Calculated properties

a mean-field microkinetic model on RPBE//rev-vdW-DF2 (worse than guessing on published processes) predicts that thermal ALD of Al3Ta on Al-terminated Al3Ta(110) using Ta(N(CH3)2)5 followed by Al(CH3)3 (doses: 10 Pa for 2 s then 100 Pa for 10 s, with 5 s purges) (remark: this model missed its lab check; the model has no sink for the precursor's carbon, so any that stays limits growth; saturation is unsure, as dense layers rebuild the surface; no growth of Al3Ta; that may be false, as this functional puts deposition too far uphill; the co-reactant alone keeps depositing its own metal; not yet steady) has a net Al growth per cycle (300 °C) of 0.27 atoms/nm² and a net Ta growth per cycle (300 °C) of 0.00 atoms/nm².